Calculated properties

- tristrontium diarsenide (Pnma): r2SCAN + SOC (remark: The undoped crystal's own electrons and holes change the coefficient by 10 μV/K or more up to 10¹⁸ per cm³ at 900 K, and the second set's often at heavier doping and lower temperature too. Those values hang on the gap, and on giving electrons and holes the same relaxation time. r2SCAN usually makes a gap too narrow. HSE06 gives these bands a gap of 1.38 eV) intrinsic electrical conductivity divided by the relaxation time at 600 K 2.7e-05 ×10¹⁸ per Ω m s, intrinsic electrical conductivity divided by the relaxation time at 900 K 0.0027 ×10¹⁸ per Ω m s
- PdB2O4 (I-42d), conduction-band electrons: r2SCAN + SOC (remark: The undoped crystal's own electrons and holes change the coefficient by 10 μV/K or more up to 10¹⁸ per cm³ at 900 K, and the second set's often at heavier doping and lower temperature too. Those values hang on the gap, and on giving electrons and holes the same relaxation time. r2SCAN usually makes a gap too narrow. HSE06 gives these bands a gap of 2.92 eV) 300 K Seebeck coefficient when doped to 1e+18 carriers per cubic centimeter -544 μV K⁻¹, 300 K Seebeck coefficient when doped to 1e+19 carriers per cubic centimeter -347 μV K⁻¹, 300 K Seebeck coefficient when doped to 1e+20 carriers per cubic centimeter -165 μV K⁻¹, 300 K Seebeck coefficient when doped to 1e+21 carriers per cubic centimeter -53 μV K⁻¹
- Ta5As4 (I4/m): r²SCAN formation energy per atom -0.6 eV/atom
- MgRuSn4 (I4/mcm): r2SCAN + SOC (remark: The undoped crystal's own electrons and holes change the coefficient by 10 μV/K or more up to 10²¹ per cm³ at 300 K, up to 10²¹ at 600 K and up to 10²¹ at 900 K, and the second set's often at heavier doping and lower temperature too. Those values, of which some even have their sign reversed, hang on the overlap, and on giving electrons and holes the same relaxation time. HSE06 gives these bands no gap) undoped a-axis Seebeck coefficient at 300 K -20 μV K⁻¹, undoped a-axis Seebeck coefficient at 600 K -27 μV K⁻¹, undoped a-axis Seebeck coefficient at 900 K -28 μV K⁻¹, intrinsic Seebeck coefficient along the c axis at 300 K 8 μV K⁻¹, intrinsic Seebeck coefficient along the c axis at 600 K 8 μV K⁻¹, intrinsic Seebeck coefficient along the c axis at 900 K 10 μV K⁻¹
- Cs2PtTeO6 (P-3m1): r²SCAN average self-force constant of Cs 27 N/m, average self-force constant of Pt 713 N/m, average self-force constant of Te 680 N/m, average self-force constant of O 218 N/m
- Ba3Lu4O9 (R3): r²SCAN (remark: without LO-TO splitting) ω_max(Γ) 685 1/cm
- KNO3 (R3m): r²SCAN k²_max (thickness-shear mode) 11.7 %, max. e31,f (clamped film) 0.23 C/m2, maximum energy harvesting figure of merit 1.4 GPa
- Mg2FeTeO6 (P1), 600 K: r2SCAN+U median phonon MFP for thermal transport 16 nm, v_median of heat-carrying phonons 3.5 km/s, median τ of heat-carrying phonons 3.9 ps